Simulation summary

ordered In0.125Al0.875P in R3m, rhombohedral | PBEsol | hole effective mass mh* harmonically averaged over directions: 0.393 m_0
MoNi in P4/mmm, +1.6% biaxial strain in the (001) plane, other dimensions held | MACE-MPA-0 (machine-learned potential) (remark: without LO-TO splitting) | highest Γ-point phonon frequency: 170 cm⁻¹
RuIr in P-6m2, +1% biaxial strain in the (10-10) plane, other dimensions held | PET-OMat-S (machine-learned potential) | strain energy Es: 6.548 meV per atom | average in-plane stress (tensile positive): 7.172 GPa
Mn3Ge in P63/mmc, hexagonal | r²SCAN (remark: doubtful) | formation enthalpy: -0.08 eV atom⁻¹